First-principles data

Within B3LYP, AlScY2O6 (R3, rhombohedral) (remark: doubtful: it includes the strain energy of another functional's geometry) is found to have a ΔE_mix vs. R-3 YAlO3 and R-3 YScO3 of 17.11 meV per atom.